First-principles data

## clean silicon (100) surface with buckled dimers in a p(2×2) arrangement, etch step Br2(g) → 2 Br (each on 1 Si) (Br2 breaking its Br-Br bond), lateral cell size: 1.18 nm²
HSE06-D3(BJ)//r2SCAN+rVV10 results
remark: not checked against measurements
product energy minus the sum of the isolated reactant energies: -4.98 eV

## reaction Ir(MeCp)(cod)* → Ir(cyclo[C(CH2)CHCHCHCH])(cod)* + H* on Ir(211), cod: 1,5-cyclooctadiene
RPBE//rev-vdW-DF2 results
intrinsic activation energy of the surface step, from the adsorbed reactant: 0.62 eV
ETS − E(gas-phase reactant): -0.51 eV

## a-SiO2 (4.1 OH/nm²), reaction [C4H10O3P]* + Mo(cht)(CO)3 → [C4H10O3P]Mo(cht)(CO)2* + CO (Mo(cht)(CO)3 = tricarbonyl(cycloheptatriene)molybdenum) at a full inhibitor layer of butylphosphonic acid (bound by BuPO3H2 + OH* → PC4H10O3* + H2O; 3.4 per nm²), less one molecule per cell,, 1.45 nm² slab cell, gas phase at 10 Pa
transition-state theory on ωB97M-V//r2SCAN+rVV10 results
remark: not checked against measurements; an unconfirmed saddle; one patch of a glass that a learned potential made; the separated products may be too high; the slab has a lower form; with estimated vibrations
log10(net TOF / s⁻¹) at 150 °C, without competing reactions: -7.4
log10(net TOF / s⁻¹) at 250 °C, without competing reactions: -6.2
log10(net TOF / s⁻¹) at 350 °C, without competing reactions: -5.3

## layer of H adatoms on the Si-terminated (111) surface of NiSi2, periodic surface cell of 1.15 square nanometres
RPBE//rev-vdW-DF2 results
remark: not checked against measurements
mean energy of formation per adsorbate from H2(g) at 0.9 per nm²: -0.22 eV
mean energy of formation per adsorbate from H2(g) at 2.6 per nm²: -0.20 eV
mean energy of formation per adsorbate from H2(g) at 5.2 per nm²: -0.18 eV
mean energy of formation per adsorbate from H2(g) at 7.8 per nm²: -0.17 eV
mean energy of formation per adsorbate from H2(g) at 10.4 per nm²: -0.08 eV
mean energy of formation per adsorbate from H2(g) at 13.0 per nm²: -0.01 eV

## pair of hydrogen atoms in a single oxygen vacancy in a-InGaZnO4 at a low density of 4.75 g/cm³, averaged over sites
HSE06 (relaxed in HSE06) results
remark: a learned potential made the glass; not checked against measurements
insertion energy per H into the vacancy from H2 gas, empty charge state 0, filled charge state 0, EF = CBM (negative means favourable): 0.13 eV
insertion energy per H into the vacancy from H2 gas, empty charge state +2, filled charge state 0, EF = CBM (negative means favourable): -0.33 eV

## β-Si3N4, H substituting for N, 1 × 10²⁰ cm⁻³ uncharged defects, N sublattice (2c, on the C3 axis), H displaced from the ideal site on relaxation, orientation-averaged
PBEsol (partly with r2SCAN force constants) + T-matrix and Boltzmann transport results
remark: the same calculation in r2SCAN missed its lab check; this method makes the pure crystal's conductivity far too high; a defect's relative effect may be much too large; rough, as an atom is too loosely held to be harmonic
loss of lattice thermal conductivity (LTC) at room temperature: 61 %

## pair of neutral Fe and Ta atoms in vacuum, collision: head-on, energy: CM frame, electronic state: lowest found
scalar-relativistic PBE0 results
remark: not checked against measurements; lacks spin-orbit coupling, which matters here
classical turning point at 1 eV: 1.626 Å
classical turning point at 3 eV: 1.544 Å
classical turning point at 10 eV: 1.405 Å
classical turning point at 30 eV: 1.242 Å
classical turning point at 100 eV: 1.033 Å

## bare TiN(100) surface, Cl atom (bonded to Ti of the surface) of reacted SiHCl3 (split into Cl2HSi (on Ti) and Cl (on Ti)), θ = 0.86 nm⁻²
r2SCAN ΔSCF on r2SCAN+rVV10 geometries results
remark: not checked against measurements; other products may be lower
chemical shift of the chlorine 2p3/2 binding energy relative to chlorine bonded to silicon in SiHCl3 vapour, corrected by adding the work function of the adsorbate-free surface: -5.86 eV
Cl 2p3/2 XPS shift due to initial-state effects, relative to Si-bound Cl in SiHCl3 vapor, after adding the work function of the surface without adsorbate: -3.23 eV
electronic relaxation part of the work-function-corrected chlorine 2p3/2 XPS shift vs. Cl attached to Si in SiHCl3 vapour (Φ of the adsorbate-free surface added): -2.63 eV

## pristine AlN(10-10) after adsorption of 9.7 HBr/nm², reaction HBr(g) → HBr(surface, split or whole), in-plane supercell area: 0.93 nm2
rev-vdW-DF2//r2SCAN+rVV10 results
remark: not checked against measurements; a rebuilt layer, which a real surface needn't reach
avg. reaction energy, zero to current coverage: -2.12 eV
ΔEr averaged over the coverage interval starting at 6.5 nm⁻² and ending at this coverage: -0.71 eV

## reaction Rh(acac)(cod)* + O* → Rh(acac)* + cyclo[CH(O)CH2CH2CHCHCH2CH2CH]* on Rh(211), acac: acetylacetonate, cod: 1,5-cyclooctadiene
RPBE//rev-vdW-DF2 results
remark: this method puts whole depositions too far uphill
reaction energy relative to isolated adsorbed species, without coadsorbate interactions: -0.26 eV

## bulk AlF3 crystal [R-3c], etch reaction AlF3(s) + 3 CH4(g) → Al(CH3)3(g) + 3 HF(g)
r2SCAN+rVV10 results
energy of the overall reaction per atom removed: 9.40 eV

## a-In–Ga–Zn–O with cation ratio In:Ga:Zn = 2:1:2, O atom (bonded to 1 In, 1 Ga and 2 Zn at 1.95 to 2.18 Å), quenched, defect-free, sample ID 2
DFT-r2SCAN results
remark: such values missed their lab check; a learned potential made the glass
¹⁷O quadrupolar coupling constant C_Q: -2.74 MHz
EFG asymmetry parameter η: 0.66